Calculated properties

At the PBE level, nickel zinc telluride (NiZnTe₂) (space group R3m, rhombohedral) (remark: doubtful: it includes the strain energy of another functional's geometry) shows a formation energy of -0.1 eV per atom.
At the LDA level, ZrSi₂Nb₂N₅ (space group R3m, rhombohedral) (remark: doubtful: it includes the strain energy of another functional's geometry) shows a formation energy of -1.3 eV per atom.
According to PBEsol, ordered ScIn₀.₅Ga₀.₅O₃ (space group R3, rhombohedral) (R3 ordering, 62% unlike pairs) (remark: doubtful: it includes the strain energy of another functional's geometry) has a formation energy of -2.7 eV per atom.
At the PBEsol level, HgZn3S4 (space group P3m1) shows a formation energy of -0.6 eV per atom.